Calculated properties

Compound, System, Theory, Remark, Result
gaseous CHFI, name: fluoroiodomethyl radical, PBE0-D3(BJ)//ωB97X-D3(BJ), -, first adiabatic ionization energy 8.17 eV
gaseous CClI3, name: chlorotriiodomethane, ωB97M-V//ωB97X-D3(BJ), not checked against measurements, "ionization energy (adiabatic, cation rearranged) 9.10 eV; EA (vertical) 1.22 eV; electron affinity E(optimized neutral) − E(optimized anion) 1.88 eV; vertical photodetachment energy of the anion 2.76 eV"
gaseous BMe2F, name: fluorodimethylborane, r2SCAN-D4//ωB97X-D3(BJ), -, first adiabatic ionization energy 10.04 eV
gaseous CuCl(OH2), name: aquachlorocopper, B2GP-PLYP-D3(BJ)//ωB97X-D3(BJ), not checked against measurements; the double hybrid and the other functionals disagree, first adiabatic ionization energy 9.95 eV
gaseous SiFClI, name: chlorofluoroiodosilyl radical, ωB97M-V//ωB97X-D3(BJ), -, first adiabatic ionization energy 7.75 eV
gaseous PH2(tBu), name: (tert-butyl)phosphine, PBE0-D3(BJ)//ωB97X-D3(BJ), not checked against measurements, first adiabatic ionization energy 8.39 eV
gaseous CrOF, name: fluorooxochromium, CCSD(T)//ωB97X-D3(BJ), not checked against measurements; spin-contaminated, first adiabatic ionization energy 9.34 eV; vertical photodetachment energy of the anion 1.81 eV
gaseous CoF2Cl, name: chlorodifluorocobalt, CCSD(T)//ωB97X-D3(BJ), not checked against measurements; a ground state's spin is unsure, first adiabatic ionization energy 11.95 eV
gaseous BuPO3H2, name: butylphosphonic acid, ωB97M-V//ωB97X-D3(BJ), not checked against measurements, "ionization energy (adiabatic, cation rearranged) 8.54 eV"
gaseous Ga(NMe2), name: (dimethylamido)gallium, CCSD(T)//ωB97X-D3(BJ), not checked against measurements, first adiabatic ionization energy 7.52 eV
gaseous Pt(CO)4, name: tetracarbonylplatinum, ωB97M-V//ωB97X-D3(BJ), -, first adiabatic ionization energy 8.25 eV
gaseous LaI3, name: lanthanum triiodide, PBE0-D3(BJ)//ωB97X-D3(BJ), not checked against measurements, "ionization energy (adiabatic, cation rearranged) 8.51 eV; electron affinity E(optimized neutral) − E(optimized anion) 1.87 eV"
gaseous Ta(NH2)2, name: diamidotantalum, ωB97M-V//ωB97X-D3(BJ), not checked against measurements; a ground state's spin is unsure, first adiabatic ionization energy 6.50 eV
gaseous MoOCl(NH2), name: amidochlorooxomolybdenum, B2GP-PLYP-D3(BJ)//ωB97X-D3(BJ), not checked against measurements; a ground state's spin is unsure, first adiabatic ionization energy 7.90 eV; EA (vertical) 1.23 eV; electron affinity E(optimized neutral) − E(optimized anion) 1.51 eV
gaseous PF3, name: phosphorus trifluoride, B2GP-PLYP-D3(BJ)//ωB97X-D3(BJ), not checked against measurements, first adiabatic ionization energy 11.25 eV
gaseous CoCl2(PH3), name: dichloro(phosphine)cobalt, ωB97M-V//ωB97X-D3(BJ), not checked against measurements; a ground state's spin is unsure, first adiabatic ionization energy 9.35 eV